Computed values

AlB2-type YB2 in P6/mmm, (11-20) surface, 6.5 Å film by r²SCAN => specific surface energy 2.01 J m⁻²